DFT results

crystal  space group  case  functional  remark  principal ¹⁷⁷Hf hyperfine value (smallest in size) [MHz]  principal ¹⁷⁷Hf hyperfine value (middle in size) [MHz]  principal ¹⁷⁷Hf hyperfine value (largest in size) [MHz]
monoclinic HfO₂  -  Os_Hf center, charge +1, spin 3/2, about C1 symmetry, nucleus: Hf with 7 O at 2.03 to 2.33 Å, 3.37 Å from the atom with the most spin  HSE  hardly checked against measurements for such a metal; the isotropic part lacks core polarization  6.89  7.33  8.69
ordered Hf₀.₅Zr₀.₅O₂  Pc  nearest-neighbor La_Zr–N_O pair, polar orthorhombic phase, Hf and Zr in alternate (001) planes, charge +1, spin 1/2, on the O site with 2 Hf and 2 Zr at a mean 2.19 Å, about C1 symmetry, nucleus: Hf with 7 O at 1.99 to 2.45 Å and 1 N at 2.14 Å, 2.14 Å from the atom with the most spin  HSE  the isotropic part lacks core polarization  -16.6  -17.2  -18.2